Q: What does HSE06+SOC give for holes in CdZn7Se8 [F-43m]?
A: The S (600 K, doping 1e+18 cm⁻³) is 606 μV/K, the S (600 K, doping 1e+19 cm⁻³) is 409 μV/K, the S (600 K, doping 1e+20 cm⁻³) is 221 μV/K and the S (600 K, doping 1e+21 cm⁻³) is 85 μV/K.

Q: What does HSE06+SOC give for holes in SrBiF5 [C2/c]?
A: The S (300 K, doping 1e+18 cm⁻³) is 628 μV/K, the S (300 K, doping 1e+19 cm⁻³) is 430 μV/K, the S (300 K, doping 1e+20 cm⁻³) is 232 μV/K and the S (300 K, doping 1e+21 cm⁻³) is 55 μV/K.

Q: What does DFT (r2SCAN) give for the tungsten germanide WGe2 [I4/mmm, no. 139] (at a temperature of 300 K)?
A: The third-order force as a percentage of the second-order force for classical thermal displacements is 13, the four-phonon share of heat-carrying phonon scattering in per cent is 10 and the percentage of κ_lat carried by phonon coherences is 1.

Q: What does r2SCAN+rVV10 give for InGeTe3 [P-31m, no. 162] (at a temperature of 300 K)?
A: The median speed of the phonons responsible for heat conduction along the easiest heat-flow direction is 1.5 km s⁻¹ and the median heat-carrier lifetime in the most thermally conductive direction is 15 ps.

Q: What does r2SCAN+rVV10 give for Ba2I3Br [C2/m, no. 12] (at a temperature of 300 K)?
A: The κL ∥ a (within one 100 nm grain) is 0.46 W/mK, the grain-interior phonon thermal conductivity parallel to b at 100 nm grain size is 0.71 W/mK and the intragrain lattice thermal conductivity along c for a grain size of 100 nm is 0.41 W/mK.

Task: estimate the r2SCAN+rVV10 result for K2LiInBi2 intermetallic [Ibam, no. 72] (at a temperature of 300 K).
Answer: phonon thermal conductivity (κph) 1.3 W/mK, isotopically pure κph 1.3 W/mK, polycrystalline lattice thermal conductivity (100 nm grain size) 0.87 W/mK, phononic thermal diffusivity 1.0 mm²/s, isochoric heat capacity per unit volume 1.21 MJ/(m³ K) and heat-capacity-weighted anharmonic linewidth (% of frequency) 2.5

Q: What does DFT (r2SCAN) give for CaMg2AsP [P3m1, no. 156]?
A: The mean onsite force constant of the calcium atoms is 66 N/m, the mean onsite force constant of the magnesium atoms is 96 N/m, the mean onsite force constant of the arsenic atoms is 120 N/m and the mean onsite force constant of the phosphorus atoms is 116 N/m.

Task: estimate the DFT (r2SCAN) result for the silver zinc iridium fluoride AgZnIrF6 [P-31c, no. 163] (at a temperature of 300 K).
Answer: third-order force as a percentage of the second-order force for classical thermal displacements 20, four-phonon share of heat-carrying phonon scattering in per cent 16 and percentage of κ_lat carried by phonon coherences 19